Calculated properties

Calculations on In4AlGaP2Bi4 (space group C222) with SevenNet-l3i5 (machine-learned potential) yield an incompressibility of 42 GPa.
With SevenNet-0 (machine-learned potential), we obtain for a neutral Mn vacancy in TaMnPt2 (space group P4/mmm) (32-atom cell, from the pure elements) (remark: doubtful: it relaxed to a cell whose proportions differ from the given one's by over 8%) an E_f of 1.29 eV.
With optB86b-vdW, we obtain for Hf2 N2 Sn1 Ti1 Zn2 (space group Amm2, #38) an average DOS within approximately ±0.4 eV of the Fermi level of 0.547 states/eV per atom.
Calculations on a (001) slab of B1 Rb1 S3 (space group P2_1/c, #14) (11.2 Å film) with r2SCAN+D3(BJ) yield a calculated E_gap of 2.49 eV.